DFT results

## CoCuZnGa [No. 216]
DFT (r2SCAN) results
shear modulus G: 60 GPa
tensile modulus: 157 GPa

## Nb₃Se₈Br₄ [No. 12]
r²SCAN+rVV10 results
calculated VBM–CBM gap: 0.91 eV

## Sn₂GeS₆ [No. 162]
r²SCAN+rVV10 results
shear modulus G: 23 GPa
tensile modulus: 57 GPa

## NaCuAl₂Si [No. 139], (001) surface plane
DFT (r2SCAN) results
surface energy σ: 0.26 J m⁻²

## CsLaO₂ [No. 166], (101̄7) surface plane
r²SCAN+rVV10 results
surface energy σ: 0.58 J m⁻²

## KCo2O4 [Pmmn]
r²SCAN+U results
B0: 96 GPa

## Lu₅Pd₂Cu [No. 140], (102) surface plane
DFT (r2SCAN) results
vacuum work function: 3.27 eV

## Pd9Au2Hg2InSb2 [P4mm], (001) surface
RPBE results
RPBE-calculated adsorption energy E_ads for OOH: 4.15 eV

## TlReO₄ [No. 60], (101) surface plane
r²SCAN+rVV10 results
surface energy σ: 0.23 J m⁻²

## Ba2Ag2O5 [P42/m], (210) surface
DFT (r2SCAN) results
vacuum work function: 3.58 eV

## BaMo3O10 [P21/c]
DFT (r2SCAN) results
B0: 51 GPa

## Ta₃GaC₂ [No. 194]
DFT (r2SCAN) results
formation enthalpy: -0.63 eV/atom

## Zr₁₅GeO₃₂ [No. 121]
DFT (r2SCAN) results
average volume per atom: 11.2 A^3/atom

## MgMo₅Zn₄Al₁₀ [No. 87], (121) surface plane
DFT (r2SCAN) results
surface energy σ: 2.10 J m⁻²

## Ta₂Nb₄AuBi [No. 63], (010) surface plane
DFT (r2SCAN) results
H₂O adsorption energy ΔE_ads in the molecular state from r2SCAN: -0.20 eV

## Li₅InAs₂Te [No. 119], V_Te⁰, under tellurium-rich conditions
r²SCAN+rVV10 results
formation enthalpy: 4.13 eV

## YPt₅Al [No. 123]
DFT (r2SCAN) results
formation enthalpy: -0.93 eV/atom

## VW₄Ge₃ [No. 140]
DFT (r2SCAN) results
net spin moment: 0.00 μB per atom

## Ca₂LaZn₂Si₂O₈(AsO₄) [No. 142]
hybrid DFT (HSE06) results
calculated VBM–CBM gap: 4.68 eV

## Ni₃Zr₈IrN₈Se₈ [No. 166], (011̄8) surface plane
DFT (r2SCAN) results
surface energy σ: 1.04 J m⁻²

## AgAlSiS4 [I-4]
hybrid DFT (HSE06) results
calculated minimum vertical gap between the valence and conduction bands: 4.30 eV
calculated E_gap with SO coupling: 3.99 eV
D_calc: 3.09 g/cm^3
signed distance to the hull of all other phases (positive above): 20 meV/atom

## RaHfTe₃ [No. 62], elements: metals
r²SCAN+rVV10 results
minimum anti-site pair energy: 3.53 eV

## LiAgCd₂Ga₂S₆ [No. 7]
hybrid DFT (HSE06) results
formation enthalpy: -0.85 eV/atom

## MgGeV₂O₈ [No. 81], (001) surface plane
DFT (r2SCAN) results
ionization potential (IP): 7.98 eV

## Sn2GeO6 [P42/mnm], (110) surface
r²SCAN+rVV10 results
surface energy σ: 1.45 J m⁻²

## SrTa₁₈Mo₁₆As₄ [No. 123], (001) surface plane
r²SCAN+rVV10 results
surface energy σ: 0.87 J m⁻²

## Mo15As11 [Cm], (101) surface
DFT (r2SCAN) results
surface energy σ: 1.02 J m⁻²

## Sr₃Ca₂As₃ [No. 193]
r²SCAN+rVV10 results
B0: 43 GPa

## LiCuZnGeS₄ [No. 82]
HSE06+D3 results
calculated VBM–CBM gap: 2.61 eV

## TlLuF₆ [No. 148]
DFT (r2SCAN) results
shear modulus G: 13 GPa
tensile modulus: 26 GPa

## Nb₂InB₃ [No. 65]
DFT (r2SCAN) results
D_calc: 7.28 g/cm^3
cohesive energy: 6.28 eV/atom
DOS(EF): 0.256 per eV per atom

## Li2ZnFe2(AsO3)2(OH)2 [C2/m]
r²SCAN+U results
net spin moment: 0.00 μB per atom